Calculated properties

Formula & Symmetry & Functional & Remark & Result & experimental value \\
\hline
tetragonal TaPd$_2$Cu & I4/mmm & DFT (PBEsol) & - & lowest optical-branch frequency at the BZ center (negative for an imaginary mode) 142.8 cm^-1 & - \\
ZrAs2O6F2 & P-3m1 & SevenNet-0+D3(BJ) (machine-learned potential) & - & lowest optical-branch frequency at the BZ center (negative for an imaginary mode) -31.06 cm^-1 & - \\
monoclinic KO$_3$Cl & P2$_1$/m & DFT (PBEsol) & - & lowest optical-branch frequency at the BZ center (negative for an imaginary mode) 52.65 cm^-1; average ε$_∞$ 2.314; long-wavelength refractive index n$_∞$ averaged over polarisation directions 1.521 & refractive index = 1.409 (monoclinic, at 589 nm, lower of two listed indices) \\
trigonal GePb$_{11}$ & P31m & PET-OMAD-S (machine-learned potential) & - & lowest optical-branch frequency at the BZ center (negative for an imaginary mode) 12.03 cm^-1 & - \\
hexagonal K$_2$Cu & P6/mmm & DFT (PBEsol) & - & lowest optical-branch frequency at the BZ center (negative for an imaginary mode) -52.83 cm^-1 & - \\
orthorhombic Al$_5$NPAs$_3$ & Imm2 & MACE-MPA-0 (machine-learned potential) & - & lowest optical-branch frequency at the BZ center (negative for an imaginary mode) 67.27 cm^-1 & - \\
tetragonal MnCdAl$_2$ & I4/mmm & hybrid DFT (HSE06) & not the ground state; doubtful & lowest optical-branch frequency at the BZ center (negative for an imaginary mode) 101.1 cm^-1 & - \\
trigonal Mn$_3$NbZn$_8$ & P3m1 & PET-OMat-S (machine-learned potential) & - & lowest optical-branch frequency at the BZ center (negative for an imaginary mode) 20.01 cm^-1 & - \\